DFT results

fluorinated α-Al2O3(0001), with 10.2 F per nm², top Al atom (originally bonded to 3 F and 3 O) carrying 2 OiPr (the surface has 2 F fewer), in a rebuilt form of the surface, 1.37 nm² cell by r²SCAN+rVV10 (remark: the surface has many rebuilt forms, and lower ones may exist) => Bader charge of the Al atom 2.60 e, total Bader charge of the ligands -1.65 e, outward displacement of the Al atom 0.08 Å, length of the Al atom's shortest bond to the surface 1.75 Å, number of the Al atom's remaining bonds to the surface 4
zinc blende cadmium telluride (space group F-43m), interstitial Al by r²SCAN+rVV10 (remark: the guest may have taken a host atom's site) => Bader charge of the Al atom (defect charge +2) 1.96 e, Bader charge of the Al atom (defect charge +1) 1.88 e